First-principles data

DFT (r2SCAN) gives an O atom (bonded to 1 In and 3 Zn; to 1 In and 2 Zn without the defect; 3.37 Å from the defect) at interstitial H (charge +1; as a hydroxyl; nearest metals Zn at 2.4 Å, Zn at 2.6 Å, Zn at 2.6 Å, In at 2.7 Å and Zn at 2.8 Å) in a-InZnO (In:Zn = 1:2) (remark: not checked against measurements; a learned potential made the glass; without the cell's charged background, about 0.2 eV higher per unit of positive charge; with the core hole its sign may differ) an initial-state O 1s binding energy relative to the average for oxygen in the defect-free film of 0.07 eV and an initial-state O 1s core-level binding energy shift relative to the same atom in the defect-free structure of 0.47 eV.
DFT (r2SCAN) gives an O atom (bonded to 2 In and 1 Ga; 3.82 Å from the defect) at interstitial H (charge +1; as a hydroxyl; nearest metals Ga at 2.4 Å, In at 2.5 Å, Ga at 2.7 Å, Ga at 2.8 Å and In at 3.2 Å) in amorphous In-Ga-Zn oxide (In:Ga:Zn = 2:2:1) (remark: not checked against measurements; a learned potential made the glass; without the cell's charged background, about 0.2 eV higher per unit of positive charge; with the core hole its sign may differ) an initial-state O 1s binding energy relative to the average for oxygen in the defect-free film of -0.47 eV and an initial-state O 1s core-level binding energy shift relative to the same atom in the defect-free structure of 0.15 eV.
DFT (r2SCAN) gives an O atom (bonded to 3 In; 3.62 Å from the defect) at an O vacancy (charge 0; the missing O was bonded to 4 In; nearest metals In at 1.6 Å, In at 1.8 Å, In at 2.2 Å, In at 2.5 Å and In at 3.6 Å) in In2O3 (amorphous) (remark: not checked against measurements; a learned potential made the glass; with the core hole its sign may differ) an initial-state O 1s binding energy relative to the average for oxygen in the defect-free film of -0.83 eV and an initial-state O 1s core-level binding energy shift relative to the same atom in the defect-free structure of -0.30 eV.
DFT (r2SCAN) gives an O atom (bonded to 2 In and 2 Ga; 3.28 Å from the defect) at an O vacancy (charge 0; the missing O was bonded to 1 In, 1 Ga and 1 Zn; nearest metals Ga at 1.5 Å, Zn at 1.8 Å, In at 1.8 Å, In at 3.4 Å and Zn at 3.4 Å) in a-InGaZnO4 (cooling rate 3 K/ps) (remark: not checked against measurements; a learned potential made the glass; with the core hole its sign may differ) an initial-state O 1s binding energy relative to the average for oxygen in the defect-free film of 0.16 eV and an initial-state O 1s core-level binding energy shift relative to the same atom in the defect-free structure of 0.06 eV.
DFT (r2SCAN) predicts that an O atom (bonded to 1 In, 1 Ga and 1 Zn; 3.81 Å from the defect) at an O vacancy (charge +2; the missing O was bonded to 1 In and 2 Zn; nearest metals Zn at 2.2 Å, Zn at 2.3 Å, In at 2.4 Å, Zn at 3.1 Å and In at 3.1 Å) in amorphous phase of In-Ga-Zn-O with 2:1:3 cation stoichiometry (remark: not checked against measurements; a learned potential made the glass; without the cell's charged background, about 0.2 eV higher per unit of positive charge; with the core hole its sign may differ) has an initial-state O 1s binding energy relative to the average for oxygen in the defect-free film of -0.59 eV and an initial-state O 1s core-level binding energy shift relative to the same atom in the defect-free structure of -0.36 eV.
DFT (r2SCAN) predicts that an O atom (bonded to 2 Ga and 1 Zn; 3.86 Å from the defect) at interstitial H (charge -1; as a hydroxyl; nearest metals Zn at 2.4 Å, Ga at 2.5 Å, Zn at 3.0 Å, In at 3.2 Å and Ga at 3.3 Å) in amorphous phase of In-Ga-Zn-O with 4:2:3 cation stoichiometry (remark: not checked against measurements; a learned potential made the glass; it may ionize in a larger cell; metals trap two of the electrons, and in HSE06 such forms are almost never as stable as charge +1; includes a lasting rearrangement of the glass; without the cell's charged background, about 0.2 eV higher per unit of positive charge; with the core hole its sign may differ) has an initial-state O 1s binding energy relative to the average for oxygen in the defect-free film of 0.45 eV and an initial-state O 1s core-level binding energy shift relative to the same atom in the defect-free structure of 0.10 eV.
DFT (r2SCAN) predicts that an O atom (bonded to 1 In, 2 Ga and 1 Zn; 3.13 Å from the defect) at an O vacancy (charge +2; the missing O was bonded to 2 In and 2 Ga; nearest metals In at 2.2 Å, Ga at 2.2 Å, Ga at 2.3 Å, In at 2.4 Å and In at 3.0 Å) in amorphous phase of In-Ga-Zn-O with 3:2:1 cation stoichiometry (remark: not checked against measurements; a learned potential made the glass; includes a lasting rearrangement of the glass; without the cell's charged background, about 0.2 eV higher per unit of positive charge; with the core hole its sign may differ) has an initial-state O 1s binding energy relative to the average for oxygen in the defect-free film of -0.39 eV and an initial-state O 1s core-level binding energy shift relative to the same atom in the defect-free structure of 0.21 eV.
DFT (r2SCAN) gives an O atom (bonded to 1 In and 2 Ga; 2.85 Å from the defect) at interstitial H (charge -1; as H on metal; nearest metals Ga at 1.8 Å, In at 2.0 Å, Ga at 2.8 Å, Ga at 3.0 Å and Ga at 3.2 Å) in amorphous phase of In-Ga-Zn-O with 2:3:1 cation stoichiometry (remark: not checked against measurements; a learned potential made the glass; usually not the lowest form at this charge; without the cell's charged background, about 0.2 eV higher per unit of positive charge; with the core hole its sign may differ) an initial-state O 1s binding energy relative to the average for oxygen in the defect-free film of -0.45 eV and an initial-state O 1s core-level binding energy shift relative to the same atom in the defect-free structure of 0.03 eV.
DFT (r2SCAN) gives an O atom (bonded to 4 In; 3.44 Å from the defect) at interstitial H (charge -1; as H on metal; nearest metals In at 2.0 Å, In at 2.0 Å, In at 2.7 Å, In at 3.1 Å and In at 3.2 Å) in a-InZnO (In:Zn = 5:1) (remark: not checked against measurements; a learned potential made the glass; usually not the lowest form at this charge; includes a lasting rearrangement of the glass; without the cell's charged background, about 0.2 eV higher per unit of positive charge; with the core hole its sign may differ) an initial-state O 1s binding energy relative to the average for oxygen in the defect-free film of -0.12 eV and an initial-state O 1s core-level binding energy shift relative to the same atom in the defect-free structure of -0.07 eV.
DFT (r2SCAN) predicts that an O atom (bonded to 1 In and 4 Zn; to 4 Zn without the defect; 3.43 Å from the defect) at an O vacancy holding one H (charge -1; as H on metal; the missing O was bonded to 4 Zn; nearest metals Zn at 1.8 Å, Zn at 1.9 Å, Zn at 2.4 Å, Zn at 2.6 Å and Zn at 3.2 Å) in a-InZnO (In:Zn = 1:5) (remark: not checked against measurements; a learned potential made the glass; it may ionize in a larger cell; metals trap two of the electrons, and in HSE06 such forms are almost never as stable as charge +1; without the cell's charged background, about 0.2 eV higher per unit of positive charge; with the core hole its sign may differ) has an initial-state O 1s binding energy relative to the average for oxygen in the defect-free film of -0.13 eV and an initial-state O 1s core-level binding energy shift relative to the same atom in the defect-free structure of -0.20 eV.
DFT (r2SCAN) gives an O atom (bonded to 3 In and 1 Zn; 3.08 Å from the defect) at an O vacancy (charge 0; the missing O was bonded to 1 In and 2 Zn; nearest metals In at 1.8 Å, Zn at 1.8 Å, Zn at 2.2 Å, Zn at 2.8 Å and In at 3.4 Å) in amorphous phase of In-Ga-Zn-O with 1:1:2 cation stoichiometry (remark: not checked against measurements; a learned potential made the glass; with the core hole its sign may differ) an initial-state O 1s binding energy relative to the average for oxygen in the defect-free film of -0.27 eV and an initial-state O 1s core-level binding energy shift relative to the same atom in the defect-free structure of -0.12 eV.
DFT (r2SCAN) predicts that an O atom (bonded to 3 In; 1.88 Å from the defect) at interstitial H (charge +1; as a hydroxyl; nearest metals Ga at 2.4 Å, In at 2.5 Å, Ga at 2.5 Å, In at 2.6 Å and In at 3.3 Å) in a-InGaO (In:Ga = 3:1) (remark: not checked against measurements; a learned potential made the glass; without the cell's charged background, about 0.2 eV higher per unit of positive charge; with the core hole its sign may differ) has an initial-state O 1s binding energy relative to the average for oxygen in the defect-free film of -0.37 eV and an initial-state O 1s core-level binding energy shift relative to the same atom in the defect-free structure of 0.27 eV.
DFT (r2SCAN) gives an O atom (bonded to 4 Zn; 3.08 Å from the defect) at an O vacancy holding one H (charge +1; as H on metal; the missing O was bonded to 4 Zn; nearest metals Zn at 1.8 Å, Zn at 1.9 Å, Zn at 1.9 Å, Zn at 2.7 Å and Ga at 3.8 Å) in a-GaZnO (Ga:Zn = 1:5) (remark: not checked against measurements; a learned potential made the glass; without the cell's charged background, about 0.2 eV higher per unit of positive charge; with the core hole its sign may differ) an initial-state O 1s binding energy relative to the average for oxygen in the defect-free film of 0.03 eV and an initial-state O 1s core-level binding energy shift relative to the same atom in the defect-free structure of 0.20 eV.
DFT (r2SCAN) predicts that an O atom (neighbours Ga at 1.85 Å (which has 4 O), Zn at 2.04 Å (4 O), In at 2.19 Å (6 O)) in amorphous phase of In-Ga-Zn-O with 3:1:2 cation stoichiometry (defect-free, melt-quenched sample 1) (remark: not checked against measurements; a learned potential made the glass) has an initial-state O 1s binding energy relative to the average for oxygen in the defect-free film of -0.28 eV.
DFT (r2SCAN) predicts that an O atom (bonded to 3 Ga; to 4 Ga without the defect; 3.61 Å from the defect) at interstitial H (charge +1; as a hydroxyl; nearest metals Ga at 2.4 Å, Ga at 2.6 Å, Ga at 2.6 Å, Ga at 3.1 Å and Ga at 3.4 Å) in amorphous Ga2O3 (remark: not checked against measurements; a learned potential made the glass; includes a lasting rearrangement of the glass; without the cell's charged background, about 0.2 eV higher per unit of positive charge; with the core hole its sign may differ) has an initial-state O 1s binding energy relative to the average for oxygen in the defect-free film of 0.19 eV and an initial-state O 1s core-level binding energy shift relative to the same atom in the defect-free structure of -0.42 eV.
DFT (r2SCAN) gives an O atom (bonded to 3 Zn; to 1 In and 3 Zn without the defect; 1.59 Å from the defect) at interstitial H (charge -1; as a hydroxyl; nearest metals In at 2.5 Å, Zn at 2.7 Å, Zn at 2.7 Å, Zn at 2.7 Å and Zn at 2.7 Å) in amorphous phase of In-Ga-Zn-O with 1:1:4 cation stoichiometry (remark: not checked against measurements; a learned potential made the glass; metals trap two of the electrons, and in HSE06 such forms are almost never as stable as charge +1; includes a lasting rearrangement of the glass; without the cell's charged background, about 0.2 eV higher per unit of positive charge; with the core hole its sign may differ) an initial-state O 1s binding energy relative to the average for oxygen in the defect-free film of -0.52 eV and an initial-state O 1s core-level binding energy shift relative to the same atom in the defect-free structure of -0.96 eV.
DFT (r2SCAN) predicts that an O atom (bonded to 3 In; 3.71 Å from the defect) at an O vacancy holding one H (charge -1; as H on metal; the missing O was bonded to 1 In and 2 Ga; nearest metals Zn at 1.7 Å, In at 1.8 Å, In at 2.3 Å, In at 2.4 Å and Ga at 3.5 Å) in amorphous phase of In-Ga-Zn-O with 4:1:1 cation stoichiometry (remark: not checked against measurements; a learned potential made the glass; metals trap two of the electrons, and in HSE06 such forms are almost never as stable as charge +1; without the cell's charged background, about 0.2 eV higher per unit of positive charge; with the core hole its sign may differ) has an initial-state O 1s binding energy relative to the average for oxygen in the defect-free film of 0.04 eV and an initial-state O 1s core-level binding energy shift relative to the same atom in the defect-free structure of 0.10 eV.
DFT (r2SCAN) gives an O atom (bonded to 3 Ga; 2.76 Å from the defect) at an O vacancy (charge 0; the missing O was bonded to 3 Ga; nearest metals Ga at 1.5 Å, Ga at 1.6 Å, Ga at 2.3 Å, In at 3.1 Å and Ga at 3.4 Å) in amorphous In-Ga oxide (In:Ga = 1:5) (remark: not checked against measurements; a learned potential made the glass; with the core hole its sign may differ) an initial-state O 1s binding energy relative to the average for oxygen in the defect-free film of -0.04 eV and an initial-state O 1s core-level binding energy shift relative to the same atom in the defect-free structure of -0.07 eV.
DFT (r2SCAN) predicts that an O atom (bonded to 1 In and 3 Zn; 3.93 Å from the defect) at an O vacancy (charge +2; the missing O was bonded to 1 In and 3 Zn; nearest metals In at 2.1 Å, Zn at 2.3 Å, Zn at 2.7 Å, Zn at 3.1 Å and Zn at 3.2 Å) in a-InZnO (In:Zn = 1:3) (remark: not checked against measurements; a learned potential made the glass; without the cell's charged background, about 0.2 eV higher per unit of positive charge; with the core hole its sign may differ) has an initial-state O 1s binding energy relative to the average for oxygen in the defect-free film of 0.27 eV and an initial-state O 1s core-level binding energy shift relative to the same atom in the defect-free structure of 0.12 eV.
DFT (r2SCAN) gives an O atom (bonded to 4 In; 3.95 Å from the defect) at an O vacancy (charge +2; the missing O was bonded to 4 In; nearest metals In at 2.1 Å, In at 2.4 Å, In at 2.5 Å, In at 2.6 Å and Zn at 3.7 Å) in amorphous In-Ga-Zn oxide (In:Ga:Zn = 5:1:3) (remark: not checked against measurements; a learned potential made the glass; without the cell's charged background, about 0.2 eV higher per unit of positive charge; with the core hole its sign may differ) an initial-state O 1s binding energy relative to the average for oxygen in the defect-free film of 0.48 eV and an initial-state O 1s core-level binding energy shift relative to the same atom in the defect-free structure of 0.24 eV.
DFT (r2SCAN) gives an O atom (bonded to 2 In and 2 Ga; to 1 In and 2 Ga without the defect; 2.58 Å from the defect) at interstitial H (charge -1; as H on metal; nearest metals Ga at 1.8 Å, In at 2.1 Å, Zn at 2.6 Å, Zn at 2.7 Å and In at 3.0 Å) in amorphous In-Ga-Zn oxide (In:Ga:Zn = 2:1:1) (remark: not checked against measurements; a learned potential made the glass; usually not the lowest form at this charge; without the cell's charged background, about 0.2 eV higher per unit of positive charge; with the core hole its sign may differ) an initial-state O 1s binding energy relative to the average for oxygen in the defect-free film of -0.05 eV and an initial-state O 1s core-level binding energy shift relative to the same atom in the defect-free structure of -0.10 eV.
DFT (r2SCAN) gives an O atom (neighbours Ga at 1.85 Å (which has 5 O), Ga at 1.93 Å (6 O), In at 2.31 Å (5 O); 2.59 Å from the defect) at interstitial H (charge -1; as H on metal; nearest metals In at 1.9 Å, In at 2.0 Å, Zn at 2.8 Å, In at 2.9 Å and Ga at 3.2 Å) in amorphous phase of In-Ga-Zn-O with 1:4:1 cation stoichiometry (remark: not checked against measurements; a learned potential made the glass; usually not the lowest form at this charge; without the cell's charged background, about 0.2 eV higher per unit of positive charge; with the core hole its sign may differ) an initial-state O 1s binding energy relative to the average for oxygen in the defect-free film of -0.87 eV and an initial-state O 1s core-level binding energy shift relative to the same atom in the defect-free structure of -1.10 eV.
DFT (r2SCAN) gives an O atom (of a hydroxyl; neighbours In at 2.13 Å (which has 6 O), In at 2.16 Å (5 O), Ga at 2.28 Å (6 O); H at 0.985 Å; 0.99 Å from the defect) at interstitial H (charge +1; as a hydroxyl; nearest metals In at 2.6 Å, Ga at 2.8 Å, In at 2.8 Å, Ga at 3.0 Å and Ga at 3.0 Å) in a-InGaO (In:Ga = 1:1) (remark: not checked against measurements; a learned potential made the glass; without the cell's charged background, about 0.2 eV higher per unit of positive charge; with the core hole its sign may differ) an initial-state O 1s binding energy relative to the average for oxygen in the defect-free film of 0.85 eV and an initial-state O 1s core-level binding energy shift relative to the same atom in the defect-free structure of 1.14 eV.
DFT (r2SCAN) gives an O atom (bonded to 2 Ga and 1 Zn; 3.01 Å from the defect) at an O vacancy (charge +2; the missing O was bonded to 1 Ga and 2 Zn; nearest metals Zn at 2.4 Å, Zn at 2.6 Å, Ga at 2.8 Å, Ga at 3.4 Å and Ga at 3.4 Å) in amorphous phase of In-Ga-Zn-O with 1:3:2 cation stoichiometry (remark: not checked against measurements; a learned potential made the glass; without the cell's charged background, about 0.2 eV higher per unit of positive charge; with the core hole its sign may differ) an initial-state O 1s binding energy relative to the average for oxygen in the defect-free film of 0.28 eV and an initial-state O 1s core-level binding energy shift relative to the same atom in the defect-free structure of -0.07 eV.